Simulation summary

| Crystal | Space group | System | expt. | Theory | Remark | Result |
|---|---|---|---|---|---|---|
| FeNiB2 | Amm2 | - | - | PBEsol | - | magnetic moment 0.2 μB/atom |
| MnZnTe2 | R3m | neutral tellurium on the manganese site (Te_Mn), cell size N_atoms = 28 | - | PBEsol | not the ground state | total spin moment per cell 28 μ_B; maximum site-projected spin moment 4.180 μ_B |
| Ta2MoCo9 | R3m | - | - | TPSS | - | near-Fermi-level density of states (DOS, window half-width ≈ 0.4 eV) 0.905 states/eV per atom |
| WMoO6 | Pm | 2D form, thickness 1 layer | - | PBE0@PBE | - | theoretical minimum direct band gap 4.383 eV |
| Ta3NbN4O4 | Cm | - | - | r²SCAN | - | a 13.05 Å; b lattice parameter 3.858 Å; c-axis lattice parameter 6.733 Å |
| GaAlNAs | P3m1 | (11-20) slab, 3.6 Å thick layer | - | PBEsol | - | conduction band minimum below the vacuum level 3.2 eV |
| Rb4IrAuC4 | P-3m1 | (11-20) slab, 11.0 Å thick layer | - | PBE | - | conduction band minimum below the vacuum level 1.4 eV |
| AlSb | F-43m | (110) surface, 6.5 Å film | ionisation energy = 5.15 eV (single crystal, (110) face, photoelectric threshold) | HSE06 | - | valence band maximum below the vacuum level 5.4 eV |